Compound; Space group; System; Theory; Remark; Result
MgHgZn2Te4; P3m1, #156; (11-20) surface, thickness t = 4.4 Å; hybrid DFT (HSE06); -; "⟨d_NN⟩ 2.623 Å; vertical distance between the film's topmost and bottommost nuclei 2.911 Å; shortest nearest-neighbor distance 2.582 Å"
Y2AgGe2; P4/mbm, #127; -; HISS; -; near-Fermi-level density of states (DOS, window half-width ≈ 0.4 eV) 0.326 states/eV per atom
In3Au2Sb2P3; Cm; -; TM; doubtful: it includes the strain energy of another functional's geometry; heat of formation 0.1 eV/atom
Ba2PrSbO6; R-3, #148; neutral vacant praseodymium site (Va_Pr), 40-atom simulation cell, with respect to the elemental phases; SevenNet-l3i5 (machine-learned potential); -; formation enthalpy 11.2 eV
Mn2Ag2AlS6; -; slab cut parallel to the (010) plane, around 10 Å in thickness, indices relative to the ordered structure's axes; DFT-PBEsol; -; "a-axis lattice constant 5.818 Å; unit cell dimension b 7.541 Å; ⟨d_NN⟩ 2.285 Å; distance between the outermost atomic planes 8.662 Å"
Sr2SO5; C2, #5; -; DFT-PBEsol; -; bulk modulus K 60 GPa
Gd2Ti2O7; Fd-3m; Ba substituting for Gd, 1 in 8; DFT-PBEsol; -; "a-axis lattice constant 10.21 Å; mean dopant–neighbour distance over the 2 closest atoms 2.457 Å; per-atom volume change ΔV/V_0 2.609 %"
Ti2Ir6B; Fm-3m, #225; niobium at the titanium position (Nb_Ti), 1 in every 8 substituted; r2SCAN-L; -; substitutional energy 0.8 eV
LaScGa2; Fm-3m; -; hybrid DFT (HSE06); -; "near-Fermi-level density of states (DOS, window half-width ≈ 0.2 eV) 0.372 states/eV per atom; ⟨v_F⟩ 6.272 10⁵ m/s"
ScAgTe2; P-3m1, #164; (11-20) surface, thickness t = 10.4 Å; DFT (r2SCAN); -; CBM depth below vacuum 4.4 eV
ScAgP2O7; C2, #5; arsenic at the phosphorus position (As_P), 1 in every 6 substituted; AM05; doubtful: it includes the strain energy of another functional's geometry; substitutional energy 4.0 eV
Ti2MnFe; P4/mmm; -; DFT (r2SCAN); doubtful; heat of formation -0.2 eV/atom
Ta4Mo3Ir; Pmmm; Hf substituting for Ta (next to 4 Ir and 4 Mo), 12.5% Hf; r2SCAN+SOC; doubtful: the average over energy may be far from the value at the Fermi level itself, and can even change the other way; near-Fermi-level density of states (DOS, window half-width ≈ 0.4 eV) 0.546 states/eV per atom
La2Cu6P3; P-62m, #189; (10-10) surface, thickness t = 18.5 Å; DFT-PBEsol; -; surface energy σ 1.0 J m-2
palladium ditelluride; P-3m1, #164; -; DFT (LDA); -; near-Fermi-level density of states (DOS, window half-width ≈ 0.4 eV) 0.465 states/eV per atom
WP4; C2/c, #15; (001) surface, thickness t = 10.9 Å; hybrid DFT (HSE06); -; work function Φ 5.0 eV